Computed values

| compound | system | theory | remark | result |
|---|---|---|---|---|
| unsupported 7-cation-layer HfO2 (011) slab cleaved from the monoclinic P21/c phase | before adsorption | one-shot HSE06 on r²SCAN+rVV10 orbitals and geometries | this method missed its lab check; the k-mesh can miss a band edge | IE from the bulk valence band edge (higher-E_vac face) 7.59 eV; bulk-referenced ionization potential on the side with the lower vacuum level 7.10 eV |
| unsupported 7-cation-layer ZrO2 (100) slab cleaved from the monoclinic P21/c phase | before adsorption | one-shot HSE06 on r²SCAN+rVV10 orbitals and geometries | not checked against measurements; the k-mesh can miss a band edge | ionisation potential referenced to the higher of the two faces' vacuum levels 8.22 eV; depth of the valence band maximum below the lower of the two surface vacuum levels 7.94 eV; electron affinity E_ea of the termination with the higher vacuum energy 3.13 eV; electron affinity of the surface with the lower vacuum level 2.85 eV; calculated energy gap (counting any surface states) 5.1 eV |
| isolated slab with 6 metal-atom layers built from bulk ferroelectric Pca21 Hf0.5Zr0.5O2 in the (010) orientation | polar axis c, Hf and Zr in alternate planes, in-plane lattice relaxed, with areas as cut, bare | one-shot HSE06 on r²SCAN+rVV10 orbitals and geometries | not checked against measurements; the k-mesh can miss a band edge | IP (average of both sides) 8.20 eV; electron affinity averaged over both surfaces 2.87 eV; calculated energy gap (counting any surface states) 5.3 eV |